Relaxed structures from a DFT study of Co substituting for Si at the (112)[1-10] symmetric tilt grain boundary in C11b WSi2

They can include metastable forms and reference structures, such as a clean host or a free molecule. Learned potentials proposed many of the starting structures, and made any amorphous part.

A periodic cell (1 Co, 111 Si and 56 W atoms, net moment 1.6 μB), relaxed in r2SCAN with the first 20 atoms held:
168
Lattice="9.0838 0 0 4.5419 9.0292 0 0 0 28.2656" pbc="T T T"
W 1.135 0.499 0
W 5.677 0.499 0
W 5.677 5.014 0
W 10.219 5.014 0
Si 3.406 3.992 1.119
Si 7.948 3.992 1.119
Si 7.948 8.506 1.119
Si 12.49 8.506 1.119
Si 5.677 2.716 1.341
Si 10.219 2.716 1.341
Si 5.677 7.231 1.341
Si 10.219 7.231 1.341
Si 5.677 2.716 26.925
Si 10.219 2.716 26.925
Si 5.677 7.231 26.925
Si 10.219 7.231 26.925
Si 3.406 3.992 27.147
Si 7.948 3.992 27.147
Si 7.948 8.506 27.147
Si 12.49 8.506 27.147
W 3.406 1.678 2.214
W 7.948 1.678 2.214
W 3.406 6.192 2.214
W 7.948 6.192 2.214
Si 1.135 0.541 2.772
Si 5.677 0.54 2.768
Si 5.677 5.056 2.771
Si 10.219 5.055 2.769
Si 3.406 3.943 3.56
Si 7.947 3.942 3.561
Si 7.947 8.457 3.562
Si 12.49 8.458 3.563
W 5.677 2.807 4.101
W 10.218 2.806 4.104
W 5.676 7.322 4.104
W 10.219 7.321 4.101
Si 3.405 1.684 4.766
Si 7.948 1.685 4.767
Si 3.406 6.2 4.766
Si 7.947 6.2 4.766
Si 1.134 0.546 5.445
Si 5.677 0.545 5.431
Si 5.677 5.062 5.434
Si 10.218 5.061 5.429
W 3.405 3.944 6.109
W 7.948 3.944 6.109
W 7.946 8.461 6.111
W 12.49 8.462 6.113
Si 5.677 2.824 6.728
Si 10.217 2.821 6.729
Si 5.676 7.34 6.735
Si 10.218 7.339 6.728
Si 3.404 1.681 7.419
Si 7.949 1.684 7.429
Si 3.406 6.204 7.424
Si 7.946 6.203 7.426
W 5.675 0.563 8.031
W 5.675 5.078 8.033
W 10.22 5.079 8.023
W 1.135 0.562 8.06
Si 3.407 3.964 8.721
Si 7.945 3.964 8.724
Si 7.94 8.478 8.738
Si 12.495 8.48 8.741
Si 5.677 2.824 9.384
Si 10.218 2.809 9.367
Si 10.217 7.331 9.378
Si 5.675 7.354 9.399
W 3.404 1.697 10.037
W 7.947 1.697 10.042
W 3.404 6.215 10.032
W 7.946 6.216 10.029
Si 5.686 0.549 10.583
Si 5.679 5.099 10.604
Si 10.215 5.07 10.579
Si 1.128 0.575 10.749
Si 3.408 3.967 11.371
Si 7.948 3.955 11.382
Si 7.92 8.475 11.412
Si 12.509 8.482 11.423
W 5.676 2.817 11.91
W 10.206 2.884 11.905
W 5.674 7.304 11.949
W 10.216 7.327 11.921
Si 3.427 1.727 12.668
Si 8.056 1.716 12.823
Si 3.39 6.257 12.784
Si 7.963 6.272 12.792
Si 5.668 0.514 13.004
Si 5.687 5.002 13.017
Si 10.216 5.042 13.014
Co 1.742 1.824 14.133
W 3.413 4.005 14.133
W 7.984 3.963 14.133
W 12.305 8.418 14.133
W 8.053 8.452 14.133
Si 5.609 8.768 14.133
Si 5.687 5.002 15.249
Si 5.668 0.514 15.262
Si 10.216 5.042 15.253
Si 8.057 1.716 15.443
Si 3.39 6.257 15.482
Si 7.963 6.272 15.474
Si 3.427 1.727 15.597
W 5.674 7.304 16.317
W 10.215 7.327 16.345
W 5.676 2.817 16.356
W 10.206 2.884 16.362
Si 12.509 8.482 16.843
Si 3.408 3.967 16.895
Si 7.947 3.954 16.884
Si 7.919 8.475 16.854
Si 1.128 0.575 17.517
Si 5.686 0.549 17.683
Si 5.679 5.099 17.662
Si 10.215 5.07 17.687
W 3.404 1.697 18.229
W 7.947 1.697 18.224
W 3.404 6.215 18.234
W 7.945 6.216 18.237
Si 5.676 2.824 18.883
Si 10.218 2.809 18.9
Si 10.217 7.331 18.888
Si 5.675 7.353 18.867
Si 3.407 3.964 19.546
Si 7.945 3.964 19.542
Si 7.939 8.478 19.528
Si 12.495 8.48 19.525
W 1.135 0.562 20.206
W 5.675 0.563 20.235
W 5.675 5.078 20.233
W 10.22 5.079 20.243
Si 3.404 1.681 20.848
Si 7.948 1.684 20.837
Si 3.406 6.204 20.842
Si 7.946 6.203 20.84
Si 5.677 2.823 21.538
Si 10.217 2.821 21.536
Si 5.676 7.34 21.531
Si 10.218 7.339 21.538
W 3.405 3.944 22.157
W 7.947 3.944 22.156
W 7.946 8.461 22.155
W 12.49 8.462 22.153
Si 1.134 0.546 22.821
Si 5.677 0.545 22.835
Si 5.677 5.062 22.832
Si 10.218 5.061 22.837
Si 3.405 1.684 23.5
Si 7.948 1.685 23.498
Si 3.406 6.2 23.5
Si 7.947 6.2 23.5
W 5.677 2.807 24.165
W 10.219 2.806 24.162
W 5.676 7.322 24.161
W 10.219 7.321 24.164
Si 3.406 3.943 24.706
Si 7.947 3.942 24.705
Si 7.947 8.457 24.704
Si 12.49 8.458 24.703
Si 1.135 0.541 25.493
Si 5.677 0.541 25.497
Si 5.677 5.056 25.495
Si 10.219 5.055 25.497
W 3.405 1.678 26.052
W 7.948 1.678 26.051
W 3.406 6.193 26.052
W 7.948 6.192 26.052

A periodic cell (112 Si and 56 W atoms), relaxed in r2SCAN with the first 20 atoms held:
168
Lattice="9.0838 0 0 4.5419 9.0292 0 0 0 28.2656" pbc="T T T"
W 1.135 0.499 0
W 5.677 0.499 0
W 5.677 5.014 0
W 10.219 5.014 0
Si 3.406 3.992 1.119
Si 7.948 3.992 1.119
Si 7.948 8.506 1.119
Si 12.49 8.506 1.119
Si 5.677 2.716 1.341
Si 10.219 2.716 1.341
Si 5.677 7.231 1.341
Si 10.219 7.231 1.341
Si 5.677 2.716 26.925
Si 10.219 2.716 26.925
Si 5.677 7.231 26.925
Si 10.219 7.231 26.925
Si 3.406 3.992 27.147
Si 7.948 3.992 27.147
Si 7.948 8.506 27.147
Si 12.49 8.506 27.147
W 3.406 1.678 2.216
W 7.948 1.678 2.216
W 3.406 6.193 2.215
W 7.948 6.192 2.216
Si 1.135 0.542 2.77
Si 5.677 0.541 2.767
Si 5.677 5.057 2.768
Si 10.219 5.056 2.767
Si 3.406 3.943 3.561
Si 7.948 3.943 3.561
Si 7.947 8.458 3.562
Si 12.49 8.458 3.562
W 5.677 2.809 4.103
W 10.219 2.807 4.106
W 5.677 7.323 4.105
W 10.219 7.323 4.104
Si 3.405 1.687 4.765
Si 7.948 1.687 4.766
Si 3.406 6.202 4.765
Si 7.947 6.202 4.765
Si 1.134 0.548 5.442
Si 5.677 0.548 5.428
Si 5.676 5.063 5.431
Si 10.218 5.061 5.429
W 3.404 3.948 6.112
W 7.948 3.947 6.113
W 7.946 8.464 6.114
W 12.49 8.465 6.115
Si 5.676 2.829 6.723
Si 10.218 2.826 6.727
Si 5.676 7.345 6.728
Si 10.218 7.343 6.725
Si 3.404 1.687 7.419
Si 7.948 1.688 7.425
Si 3.406 6.207 7.421
Si 7.945 6.207 7.421
W 5.676 0.57 8.033
W 5.675 5.083 8.034
W 10.219 5.084 8.036
W 1.134 0.57 8.064
Si 3.405 3.972 8.717
Si 7.947 3.971 8.719
Si 7.942 8.489 8.729
Si 12.492 8.489 8.73
Si 5.676 2.832 9.381
Si 10.217 2.806 9.368
Si 10.217 7.345 9.373
Si 5.675 7.361 9.378
W 3.403 6.228 10.041
W 7.947 6.228 10.038
W 3.403 1.712 10.053
W 7.949 1.712 10.057
Si 5.678 0.561 10.57
Si 5.678 5.106 10.593
Si 10.217 5.094 10.577
Si 1.13 0.587 10.744
Si 3.411 3.984 11.365
Si 7.944 3.978 11.372
Si 7.918 8.492 11.398
Si 12.512 8.497 11.407
W 5.679 2.838 11.917
W 10.22 2.887 11.944
W 5.675 7.311 11.933
W 10.213 7.348 11.921
Si 3.457 1.746 12.704
Si 7.957 1.747 12.773
Si 3.376 6.276 12.775
Si 7.967 6.288 12.778
Si 5.683 0.527 13
Si 5.678 5.032 13.013
Si 10.208 5.068 13.017
Si 1.347 1.845 14.133
W 3.372 3.988 14.133
W 7.96 3.998 14.133
Si 5.643 8.521 14.133
W 8.077 8.486 14.133
W 12.313 8.456 14.133
Si 10.208 5.068 15.248
Si 5.683 0.527 15.266
Si 5.679 5.032 15.252
Si 7.957 1.747 15.492
Si 3.377 6.276 15.491
Si 7.967 6.288 15.487
Si 3.457 1.746 15.562
W 5.679 2.838 16.348
W 10.22 2.887 16.321
W 5.675 7.311 16.333
W 10.213 7.348 16.344
Si 3.411 3.984 16.9
Si 7.944 3.978 16.894
Si 7.918 8.492 16.867
Si 12.512 8.496 16.859
Si 1.13 0.587 17.521
Si 5.679 0.561 17.695
Si 5.678 5.106 17.673
Si 10.217 5.094 17.689
W 3.402 1.712 18.212
W 7.949 1.712 18.209
W 3.403 6.228 18.225
W 7.948 6.228 18.228
Si 5.676 2.832 18.885
Si 10.217 2.806 18.897
Si 10.217 7.345 18.893
Si 5.675 7.361 18.888
Si 3.405 3.972 19.549
Si 7.947 3.971 19.546
Si 7.942 8.489 19.537
Si 12.492 8.489 19.535
W 1.135 0.57 20.201
W 5.675 0.57 20.233
W 5.676 5.083 20.231
W 10.219 5.084 20.229
Si 3.404 1.687 20.846
Si 7.948 1.688 20.841
Si 3.406 6.207 20.845
Si 7.946 6.207 20.845
Si 5.676 2.829 21.542
Si 10.218 2.827 21.538
Si 5.676 7.345 21.537
Si 10.218 7.343 21.54
W 3.404 3.948 22.154
W 7.948 3.948 22.153
W 7.946 8.464 22.151
W 12.49 8.465 22.151
Si 1.134 0.549 22.823
Si 5.677 0.548 22.837
Si 5.677 5.063 22.834
Si 10.218 5.061 22.837
Si 3.405 1.688 23.501
Si 7.948 1.688 23.5
Si 3.406 6.203 23.5
Si 7.947 6.202 23.501
W 5.677 2.809 24.162
W 10.219 2.807 24.159
W 5.677 7.323 24.16
W 10.219 7.323 24.161
Si 3.406 3.943 24.705
Si 7.948 3.943 24.705
Si 7.947 8.458 24.704
Si 12.49 8.458 24.704
Si 1.135 0.542 25.495
Si 5.677 0.542 25.499
Si 5.677 5.057 25.497
Si 10.219 5.056 25.498
W 3.406 1.678 26.05
W 7.948 1.678 26.05
W 3.406 6.193 26.05
W 7.948 6.192 26.05

A periodic cell (1 Co, 111 Si and 56 W atoms, net moment 2.2 μB), relaxed in r2SCAN with the first 20 atoms held:
168
Lattice="9.0838 0 0 4.5419 9.0292 0 0 0 28.2656" pbc="T T T"
W 1.135 0.499 0
W 5.677 0.499 0
W 5.677 5.014 0
W 10.219 5.014 0
Si 3.406 3.992 1.119
Si 7.948 3.992 1.119
Si 7.948 8.506 1.119
Si 12.49 8.506 1.119
Si 5.677 2.716 1.341
Si 10.219 2.716 1.341
Si 5.677 7.231 1.341
Si 10.219 7.231 1.341
Si 5.677 2.716 26.925
Si 10.219 2.716 26.925
Si 5.677 7.231 26.925
Si 10.219 7.231 26.925
Si 3.406 3.992 27.147
Si 7.948 3.992 27.147
Si 7.948 8.506 27.147
Si 12.49 8.506 27.147
W 3.407 1.679 2.21
W 7.947 1.679 2.21
W 3.405 6.194 2.211
W 7.948 6.194 2.211
Si 1.135 0.541 2.768
Si 5.677 0.541 2.769
Si 5.677 5.055 2.768
Si 10.219 5.056 2.769
Si 3.405 3.945 3.559
Si 7.948 3.945 3.559
Si 7.947 8.46 3.561
Si 12.49 8.46 3.561
W 5.677 2.809 4.098
W 10.219 2.809 4.094
W 5.677 7.322 4.096
W 10.219 7.322 4.099
Si 3.406 1.687 4.764
Si 7.947 1.687 4.764
Si 3.406 6.201 4.765
Si 7.947 6.201 4.765
Si 1.135 0.549 5.422
Si 5.676 0.547 5.431
Si 5.677 5.064 5.429
Si 10.219 5.061 5.428
W 3.406 3.95 6.104
W 7.947 3.95 6.104
W 7.951 8.462 6.106
W 12.486 8.462 6.106
Si 5.676 2.828 6.727
Si 10.218 2.822 6.734
Si 5.676 7.337 6.735
Si 10.218 7.335 6.731
Si 3.405 1.69 7.42
Si 7.948 1.69 7.42
Si 3.406 6.208 7.424
Si 7.947 6.208 7.424
W 1.135 0.559 7.987
W 5.676 0.565 8.024
W 5.676 5.083 8.028
W 10.218 5.071 8.027
Si 3.397 3.962 8.719
Si 7.955 3.962 8.719
Si 7.919 8.495 8.744
Si 12.518 8.495 8.744
Si 5.676 2.826 9.368
Si 10.217 2.768 9.435
Si 10.218 7.34 9.383
Si 5.676 7.371 9.434
W 3.443 1.724 10.029
W 7.909 1.724 10.029
W 3.393 6.21 10.031
W 7.959 6.21 10.031
Co 1.135 0.517 10.568
Si 5.676 0.555 10.581
Si 5.676 5.081 10.582
Si 10.218 5.066 10.583
Si 3.404 3.967 11.37
Si 7.948 3.967 11.37
Si 7.862 8.504 11.366
Si 12.575 8.505 11.365
W 5.676 2.813 11.92
W 10.218 7.344 11.926
W 10.218 2.877 11.961
W 5.676 7.25 11.96
Si 3.389 1.787 12.779
Si 7.962 1.787 12.779
Si 3.398 6.304 12.796
Si 7.954 6.303 12.796
Si 1.134 0.504 12.868
Si 5.676 0.511 13.005
Si 5.675 4.998 13.017
Si 10.217 5.052 13.019
W 3.394 3.997 14.147
W 7.955 3.997 14.147
W 7.955 8.516 14.153
W 12.478 8.516 14.153
Si 1.133 0.493 15.166
Si 5.675 0.5 15.247
Si 5.675 5.021 15.251
Si 10.217 5.021 15.255
Si 3.4 1.777 15.459
Si 7.951 1.777 15.459
Si 3.403 6.296 15.466
Si 7.949 6.296 15.466
W 5.675 2.82 16.347
W 10.217 2.815 16.335
W 5.676 7.338 16.34
W 10.217 7.332 16.352
Si 3.405 3.958 16.888
Si 7.945 3.958 16.888
Si 7.945 8.476 16.885
Si 12.489 8.476 16.885
Si 1.134 0.559 17.651
Si 5.676 0.558 17.682
Si 5.676 5.075 17.683
Si 10.218 5.07 17.683
W 3.404 1.694 18.233
W 7.947 1.694 18.233
W 3.405 6.208 18.236
W 7.947 6.208 18.236
Si 5.676 2.817 18.887
Si 10.218 2.812 18.882
Si 5.676 7.335 18.883
Si 10.218 7.331 18.891
Si 3.405 3.956 19.549
Si 7.947 3.956 19.549
Si 7.946 8.472 19.547
Si 12.49 8.472 19.547
W 1.134 0.558 20.231
W 5.676 0.558 20.237
W 5.676 5.073 20.238
W 10.218 5.072 20.237
Si 3.404 1.68 20.845
Si 7.948 1.68 20.845
Si 3.406 6.195 20.847
Si 7.947 6.195 20.847
Si 5.676 2.818 21.542
Si 10.218 2.817 21.54
Si 5.676 7.334 21.54
Si 10.218 7.333 21.542
W 3.405 3.941 22.159
W 7.947 3.941 22.159
W 7.947 8.456 22.158
W 12.489 8.456 22.158
Si 1.135 0.542 22.835
Si 5.676 0.541 22.839
Si 5.676 5.056 22.839
Si 10.218 5.056 22.839
Si 3.406 1.681 23.503
Si 7.948 1.681 23.503
Si 3.406 6.196 23.503
Si 7.947 6.196 23.503
W 5.677 2.804 24.166
W 10.219 2.803 24.165
W 5.677 7.318 24.165
W 10.218 7.318 24.166
Si 3.406 3.94 24.707
Si 7.948 3.94 24.707
Si 7.947 8.455 24.707
Si 12.49 8.455 24.707
Si 1.135 0.539 25.499
Si 5.677 0.538 25.5
Si 5.677 5.053 25.5
Si 10.219 5.053 25.5
W 3.406 1.677 26.053
W 7.948 1.677 26.053
W 3.406 6.191 26.052
W 7.948 6.191 26.052

A periodic cell (1 Co, 111 Si and 56 W atoms, net moment 2.3 μB), relaxed in r2SCAN with the first 20 atoms held:
168
Lattice="9.0838 0 0 4.5419 9.0292 0 0 0 28.2656" pbc="T T T"
W 1.135 0.499 0
W 5.677 0.499 0
W 5.677 5.014 0
W 10.219 5.014 0
Si 3.406 3.992 1.119
Si 7.948 3.992 1.119
Si 7.948 8.506 1.119
Si 12.49 8.506 1.119
Si 5.677 2.716 1.341
Si 10.219 2.716 1.341
Si 5.677 7.231 1.341
Si 10.219 7.231 1.341
Si 5.677 2.716 26.925
Si 10.219 2.716 26.925
Si 5.677 7.231 26.925
Si 10.219 7.231 26.925
Si 3.406 3.992 27.147
Si 7.948 3.992 27.147
Si 7.948 8.506 27.147
Si 12.49 8.506 27.147
W 3.406 1.679 2.209
W 7.948 1.679 2.208
W 3.406 6.193 2.209
W 7.948 6.194 2.209
Si 1.135 0.54 2.766
Si 5.677 0.54 2.766
Si 5.676 5.055 2.765
Si 10.219 5.055 2.765
Si 3.406 3.945 3.563
Si 7.948 3.944 3.557
Si 7.948 8.459 3.557
Si 12.49 8.458 3.555
W 5.677 2.807 4.094
W 10.218 2.807 4.094
W 5.677 7.322 4.094
W 10.218 7.322 4.094
Si 3.406 1.687 4.762
Si 7.948 1.686 4.759
Si 3.406 6.199 4.761
Si 7.948 6.201 4.761
Si 1.136 0.548 5.424
Si 5.675 0.548 5.424
Si 5.676 5.059 5.423
Si 10.22 5.059 5.423
W 3.406 3.949 6.106
W 7.947 3.946 6.099
W 7.947 8.462 6.103
W 12.489 8.461 6.094
Si 5.671 2.826 6.727
Si 10.224 2.826 6.727
Si 5.676 7.337 6.72
Si 10.219 7.337 6.72
Si 3.405 1.699 7.419
Si 7.947 1.686 7.409
Si 3.406 6.197 7.413
Si 7.947 6.2 7.417
W 1.135 0.563 8.018
W 5.676 0.563 8.018
W 5.682 5.078 8.019
W 10.213 5.078 8.019
Si 7.947 3.96 8.718
Si 7.947 8.479 8.721
Si 12.489 8.476 8.705
Si 3.405 3.981 8.833
Si 5.657 2.818 9.381
Si 10.237 2.818 9.381
Si 5.69 7.335 9.374
Si 10.204 7.335 9.374
W 3.405 1.668 10.009
W 7.947 1.696 10.013
W 7.947 6.207 10.033
W 3.405 6.26 10
Si 1.131 0.56 10.575
Si 5.679 0.561 10.575
Si 5.614 5.051 10.569
Si 10.28 5.051 10.569
Si 7.947 3.97 11.379
Si 7.947 8.487 11.379
Si 12.489 8.48 11.359
Co 3.405 4.113 11.66
W 5.735 2.788 11.922
W 10.158 2.787 11.922
W 5.687 7.339 11.919
W 10.206 7.339 11.919
Si 3.405 1.859 12.696
Si 7.947 1.789 12.803
Si 3.404 6.317 12.756
Si 7.947 6.284 12.784
Si 1.138 0.508 13.004
Si 5.67 0.508 13.004
Si 5.578 5.001 12.966
Si 10.314 5.001 12.966
W 7.946 8.513 14.138
W 12.488 8.505 14.143
W 3.403 3.991 14.24
W 7.946 4.008 14.164
Si 1.138 0.508 15.244
Si 5.671 0.508 15.244
Si 5.696 5.018 15.223
Si 10.195 5.018 15.223
Si 3.405 1.772 15.471
Si 7.946 1.783 15.466
Si 3.404 6.291 15.482
Si 7.946 6.302 15.453
W 5.676 7.338 16.346
W 10.217 7.338 16.346
W 5.673 2.821 16.352
W 10.219 2.821 16.352
Si 3.405 3.962 16.91
Si 7.947 3.963 16.889
Si 7.946 8.472 16.893
Si 12.488 8.474 16.893
Si 1.133 0.56 17.683
Si 5.677 0.56 17.683
Si 5.674 5.077 17.677
Si 10.219 5.077 17.677
W 3.405 1.694 18.239
W 7.947 1.696 18.239
W 3.405 6.213 18.249
W 7.947 6.212 18.24
Si 5.675 2.819 18.892
Si 10.218 2.819 18.892
Si 5.677 7.333 18.89
Si 10.217 7.333 18.891
Si 3.405 3.959 19.556
Si 7.947 3.959 19.552
Si 7.947 8.472 19.553
Si 12.489 8.474 19.554
W 1.135 0.56 20.241
W 5.675 0.56 20.241
W 5.676 5.074 20.24
W 10.218 5.074 20.24
Si 7.947 6.197 20.849
Si 3.405 1.682 20.852
Si 7.947 1.683 20.85
Si 3.405 6.198 20.852
Si 5.676 2.82 21.545
Si 10.218 2.82 21.545
Si 5.676 7.335 21.546
Si 10.218 7.335 21.546
W 3.405 3.942 22.163
W 7.947 3.942 22.162
W 7.947 8.457 22.163
W 12.489 8.457 22.163
Si 1.135 0.543 22.842
Si 5.677 0.543 22.842
Si 5.676 5.057 22.841
Si 10.218 5.057 22.841
Si 3.406 1.683 23.506
Si 7.948 1.683 23.506
Si 3.406 6.197 23.506
Si 7.948 6.197 23.505
W 5.677 2.804 24.168
W 10.219 2.804 24.168
W 5.677 7.319 24.168
W 10.219 7.319 24.168
Si 3.406 3.941 24.709
Si 7.948 3.941 24.709
Si 7.948 8.456 24.709
Si 12.489 8.456 24.709
Si 1.135 0.539 25.502
Si 5.677 0.539 25.502
Si 5.677 5.054 25.502
Si 10.219 5.054 25.502
W 3.406 1.677 26.054
W 7.948 1.677 26.054
W 3.406 6.192 26.055
W 7.948 6.192 26.054

A periodic cell (1 Co, 111 Si and 56 W atoms, net moment 1.8 μB), relaxed in r2SCAN with the first 20 atoms held:
168
Lattice="9.0838 0 0 4.5419 9.0292 0 0 0 28.2656" pbc="T T T"
W 1.135 0.499 0
W 5.677 0.499 0
W 5.677 5.014 0
W 10.219 5.014 0
Si 3.406 3.992 1.119
Si 7.948 3.992 1.119
Si 7.948 8.506 1.119
Si 12.49 8.506 1.119
Si 5.677 2.716 1.341
Si 10.219 2.716 1.341
Si 5.677 7.231 1.341
Si 10.219 7.231 1.341
Si 5.677 2.716 26.925
Si 10.219 2.716 26.925
Si 5.677 7.231 26.925
Si 10.219 7.231 26.925
Si 3.406 3.992 27.147
Si 7.948 3.992 27.147
Si 7.948 8.506 27.147
Si 12.49 8.506 27.147
W 3.406 1.68 2.209
W 7.948 1.68 2.209
W 3.406 6.195 2.21
W 7.948 6.195 2.21
Si 1.135 0.543 2.766
Si 5.677 0.543 2.766
Si 5.677 5.058 2.766
Si 10.219 5.058 2.766
Si 3.406 3.948 3.557
Si 7.948 3.947 3.557
Si 7.948 8.462 3.557
Si 12.49 8.462 3.558
W 5.677 2.811 4.096
W 10.218 2.811 4.095
W 5.677 7.326 4.096
W 10.218 7.326 4.096
Si 3.406 1.69 4.759
Si 7.948 1.69 4.76
Si 3.406 6.205 4.762
Si 7.948 6.205 4.761
Si 1.135 0.552 5.425
Si 5.677 0.552 5.425
Si 5.676 5.068 5.425
Si 10.219 5.068 5.425
W 3.406 3.954 6.099
W 7.947 3.954 6.102
W 7.947 8.467 6.102
W 12.489 8.466 6.104
Si 5.676 2.831 6.72
Si 10.218 2.831 6.721
Si 5.677 7.345 6.725
Si 10.218 7.345 6.725
Si 3.405 1.693 7.409
Si 7.947 1.693 7.414
Si 3.406 6.21 7.422
Si 7.947 6.211 7.418
W 1.132 0.57 8.02
W 5.679 0.57 8.02
W 5.675 5.09 8.022
W 10.22 5.09 8.022
Si 3.405 3.973 8.726
Si 7.947 3.979 8.721
Si 7.947 8.487 8.728
Si 12.489 8.483 8.729
Si 5.673 2.836 9.364
Si 10.221 2.836 9.364
Si 5.679 7.349 9.388
Si 10.215 7.349 9.387
W 3.405 1.706 9.978
W 7.947 1.705 10.016
W 3.405 6.216 10.039
W 7.947 6.231 10.026
Si 1.121 0.58 10.583
Si 5.689 0.58 10.583
Si 5.676 5.092 10.586
Si 10.219 5.091 10.586
Si 3.405 3.91 11.426
Si 7.947 3.982 11.367
Si 12.489 8.503 11.429
Si 7.947 8.572 11.456
W 5.725 2.85 11.887
W 10.169 2.85 11.886
W 5.672 7.352 11.927
W 10.221 7.352 11.927
Co 3.408 1.823 12.826
Si 7.947 1.759 12.786
Si 3.405 6.314 12.805
Si 7.947 6.308 12.788
Si 1.404 0.583 12.965
Si 5.412 0.581 12.966
Si 5.665 5.028 13.011
Si 10.227 5.028 13.011
W 7.946 3.99 14.128
W 3.404 4.043 14.174
W 7.946 8.453 14.227
W 12.486 8.507 14.17
Si 1.095 0.461 15.213
Si 5.712 0.462 15.216
Si 3.405 1.778 15.331
Si 5.668 5.01 15.256
Si 10.224 5.01 15.256
Si 7.946 1.771 15.449
Si 3.405 6.295 15.483
Si 7.947 6.265 15.493
W 5.68 2.804 16.347
W 10.213 2.803 16.347
W 5.673 7.317 16.363
W 10.22 7.317 16.363
Si 3.405 3.929 16.887
Si 7.947 3.94 16.895
Si 7.947 8.474 16.894
Si 12.488 8.465 16.902
Si 1.143 0.552 17.666
Si 5.667 0.552 17.667
Si 5.672 5.057 17.686
Si 10.222 5.057 17.686
W 7.947 1.682 18.249
W 7.947 6.196 18.244
W 3.405 1.686 18.256
W 3.405 6.196 18.255
Si 5.678 2.805 18.889
Si 10.216 2.805 18.889
Si 5.676 7.323 18.896
Si 10.218 7.323 18.896
Si 3.405 3.946 19.552
Si 7.947 3.945 19.553
Si 7.947 8.463 19.552
Si 12.489 8.462 19.552
W 1.133 0.549 20.242
W 5.677 0.549 20.243
W 5.678 5.064 20.246
W 10.216 5.064 20.246
Si 3.405 1.677 20.845
Si 7.947 1.674 20.85
Si 3.405 6.189 20.853
Si 7.947 6.188 20.852
Si 5.676 2.811 21.545
Si 10.219 2.811 21.545
Si 5.677 7.326 21.545
Si 10.218 7.326 21.545
W 3.405 3.935 22.166
W 7.947 3.935 22.166
W 7.947 8.451 22.164
W 12.489 8.45 22.166
Si 1.135 0.537 22.841
Si 5.676 0.537 22.841
Si 5.676 5.051 22.842
Si 10.218 5.051 22.842
Si 3.406 1.677 23.506
Si 7.948 1.678 23.506
Si 3.406 6.192 23.506
Si 7.948 6.192 23.506
W 5.677 2.8 24.17
W 10.219 2.8 24.17
W 5.677 7.315 24.17
W 10.218 7.315 24.17
Si 3.406 3.938 24.709
Si 7.947 3.938 24.709
Si 7.948 8.453 24.709
Si 12.489 8.453 24.71
Si 1.135 0.536 25.501
Si 5.677 0.536 25.501
Si 5.677 5.051 25.502
Si 10.219 5.051 25.502
W 3.406 1.676 26.056
W 7.948 1.676 26.056
W 3.406 6.19 26.055
W 7.948 6.19 26.055
